{"formula": "bare copper(111)", "case": "inhibitor layer of pinacolborane (bound by HBpin → BC6H12O2* + ½ H2), 1.48 nm² cell, 0.7 molecules per nm²", "xc": "r2SCAN+rVV10", "average boron–copper distance for the bonds that attach the adsorbate to the surface [Å]": 2.15, "average oxygen–copper distance for the bonds that attach the adsorbate to the surface [Å]": 2.21, "mean charge of a molecule's largest adsorbed fragment from Bader analysis [e]": -0.11, "change in the cell's dipole moment from the uninhibited surface (positive if its positive end points outward) [e Å]": 0.71}